DFT results

rev-vdW-DF2//r2SCAN+rVV10 run on bare Cu(110) surface, full inhibitor layer of (dimethylamino)trimethylsilane (bound by SiMe3(NMe2) → SiC5H14N* + ½ H2), 1.08 nm² supercell, coverage of 1.9 molecules/nm² (remark: r2SCAN+rVV10 missed its lab check on layers' densities and losses) finished: average ΔE of reaction per molecule = -0.50 eV, reaction energy of putting back the most weakly held molecule = -0.44 eV
r2SCAN ΔSCF on r2SCAN+rVV10 geometries run on (101) face of alpha-cristobalite SiO2 carrying 4.9 hydroxyls per square nanometre as single silanols, O atom (in C3H9O3Si; bonded to 2 O) of the adsorbed product of the step O-SiMe3* + O3 → O-SiMe2(OOOMe)* (earlier: SiMe3(NMe2) binds at O-H and loses NMe2 as HNMe2), θ = 0.61 nm⁻² (remark: its lab check passed, but had no case like this; the product may have lower forms; less sure, as electrons probably drifted into a level that the hole pulls down) finished: O 1s core-electron binding energy (CEBE) from the adsorbate-free substrate's vacuum level on a scale anchored to one measured line = 541.00 eV, O 1s CLS relative to the substrate component = 3.02 eV, O 1s core-level shift from the substrate line (final-state part only) = -0.58 eV
PBE0-D3(BJ) run on the gas-phase reaction ZrCl3Br → ZrCl2Br + Cl finished: r(Zr-Cl), leaving ligand, reactant geometry = 2.315 angstrom, sum of Wiberg-Mayer bond orders to the leaving ligand = 1.07, relaxed force constant of the dissociating bond = 249 N/m, QTAIM charge of the leaving ligand in the reactant = -0.59 e, electronic dissociation energy to unrelaxed fragments = 501 kJ/mol
ωB97X-D3(BJ) run on gaseous MnBr(CO), name: bromo(carbonyl)manganese finished: stockholder (Hirshfeld) charge on Mn = 0.38 e, stockholder (Hirshfeld) charge on Br = -0.30 e, CO ligand charge (Hirshfeld) = -0.08 e, Hirshfeld atomic spin population of manganese = 4.19, Hirshfeld atomic spin population of bromine = 0.08, sum of Hirshfeld spin populations on C and O of the carbonyl ligand = -0.27
r2SCAN+rVV10 run on freestanding Hf0.5Zr0.5O2 membrane with (110) faces and 8 cation layers, derived from the polar oIII polymorph (Pca2_1), [001] polar axis, layer-by-layer Hf/Zr ordering, biaxial strain ε = +1.5%, adsorbate-free (remark: not checked against measurements; the k-mesh can miss a band edge) finished: electron affinity E_vac − E_C (bulk E_C, avg. of both faces) = 1.63 eV
PBEsol on r2SCAN+rVV10 geometries run on a shorted capacitor of polar (Pca21) Hf0.5Zr0.5O2 (001) between RuAl(110) electrodes, 6 cation planes thick, ordered alloy, CsCl-type RuAl strained to fit the film, abrupt single-domain model, polarization counted from cubic fluorite (remark: the same calculation in r2SCAN+rVV10 missed its lab check; the film is so thin that its interfaces distort its middle; includes any change in the interface's bonding) finished: n-type Schottky barrier for P away from the electrode relative to P toward it = 0.09 eV
HSE06 on r2SCAN geometries run on amorphous In-Ga oxide (In:Ga = 1:1), Ga atom (bonded to 5 O; 3.74 Å from the defect) at an O vacancy holding one H (charge -1; as H on metal; the missing O was bonded to 3 In and 1 Ga; nearest metals Ga at 1.7 Å, In at 1.8 Å, In at 2.5 Å, Ga at 3.6 Å and Ga at 3.7 Å) (remark: such values missed their lab check; a learned potential made the glass; metals trap two of the electrons, and in HSE06 such forms are almost never as stable as charge +1) finished: ⁷¹Ga quadrupole coupling C_Q (eQV_zz/h) = 13.2 MHz
r2SCAN+rVV10 run on Al-doped wurtzite Zn0.67Mg0.33O with Al on 4.17% of cation sites and charge-compensating vacancies on 2.08% of cation sites, stress-free, Zn29Mg16Al2O48 SQS supercell, one configuration (remark: this method missed its lab check) finished: ε_∞,⊥ = 3.56, extraordinary component of the high-frequency dielectric tensor, E ∥ c = 3.62
r²SCAN run on a-In–Ga–Zn–O with cation ratio In:Ga:Zn = 2:1:2, Zn atom (bonded to 5 O; 3.54 Å from the defect) at interstitial H (charge +1; as a hydroxyl; nearest metals Ga at 2.3 Å, Ga at 2.5 Å, Zn at 2.7 Å, Ga at 3.3 Å and In at 3.3 Å) (remark: not checked against measurements; a learned potential made the glass; includes a lasting rearrangement of the glass; without the cell's charged background, about 0.2 eV higher per unit of positive charge; with the core hole its sign may differ) finished: initial-state Zn 1s binding energy relative to the average for zinc in the defect-free film = -0.31 eV, initial-state Zn 1s core-level binding energy shift relative to the same atom in the defect-free structure = 0.05 eV
optB88-vdW//rev-vdW-DF2 run on surface reaction Mo(NH2)F4(ads) → Mo(NH)F4(ads) + H(ads) on the Mo/N-terminated (001) plane of β-Mo2N (remark: this method puts whole depositions too far uphill) finished: reaction energy for separately adsorbed reactants and products = 0.03 eV
r2SCAN+rVV10 run on butanal adsorbed on amorphous Si2N2O with 1.7 NH2, 3.4 OH and 3.4 NH per nm², molecularly adsorbed at 0.85 per nm² (remark: one small patch, and a learned potential made the glass; the surface is metastable, as it has a lower form) finished: shortest O_ads–Si_surf bond distance = 1.70 angstrom, shortest C_ads–N_surf bond distance = 1.47 angstrom, closest H···O hydrogen-bonding contact, surface O-H as donor = 1.94 angstrom, largest change in C-O bond length on adsorption = 0.219 angstrom, largest change in C-H bond length on adsorption = -0.018 angstrom, largest change in C-C bond length on adsorption = 0.013 angstrom
r2SCAN + Boltzmann transport with a constant mean free path run on hexagonal ZrRuAs, cell and coordinates from the r²SCAN meta-GGA (remark: this method missed its lab check; so anisotropic that a polycrystal's value can lie far from the mean) finished: ordinary R_H at 295 K (H ∥ a, low-field limit, negative if electron-like) = -0.494 ×10⁻¹⁰ m³/C, weak-field ordinary Hall constant at 295 K for a c-axis field (positive if hole-like) = 21.2 ×10⁻¹⁰ m³/C, ordinary Hall coefficient R_0 in the weak-field limit at 295 K, averaged over directions (negative for electron-like carriers) = 6.73 ×10⁻¹⁰ m³/C
r2SCAN+rVV10 run on bare Ru(0001) surface, reaction MoCl5 → MoCl4* + Cl* (dissociative adsorption), in-plane supercell area 1.01 nm² (remark: not checked against measurements) finished: ΔE_ads before reaction (negative if bound) = -5.96 eV, reaction energy for the lowest-energy site found, from separated reactants to product = -6.79 eV
RPBE//r2SCAN+rVV10 run on 4H-SiC(0001), with one H on each top Si atom, etch step (*C)3SiH + HCl(g) → (*C)2SiHCl + *CH (HCl breaking the Si-C back bond), 0.98 nm² cell (remark: not checked against measurements; on the hexagonally stacked one of this polytype's two terraces) finished: energy of adsorption before reaction (negative = favourable) = 0.04 eV, ΔE (separated reactants → product) = 1.72 eV
PBE0-D3(BJ) run on gaseous WCl4 finished: magnitude of the electric dipole moment, μ = 0.00 D, E_HOMO = -6.56 eV, computed HOMO-LUMO gap = 3.63 eV, vibrational energy at 0 K = 12.4 kJ/mol, standard molar entropy S°_m(298 K) = 379 J/(mol K)
binary-encounter-Bethe (BEB) theory on Hartree-Fock orbitals with an ωB97M-V threshold run on gaseous SnMe3(OAc), name: (acetato)trimethyltin (remark: not checked against measurements) finished: total ionisation cross section σ_ion for 70 eV electrons = 19.1 Å², total ionisation cross section σ_ion for 100 eV electrons = 18.8 Å², total ionisation cross section σ_ion for 200 eV electrons = 15.1 Å², total ionisation cross section σ_ion for 500 eV electrons = 8.92 Å², total ionisation cross section σ_ion for 1000 eV electrons = 5.43 Å²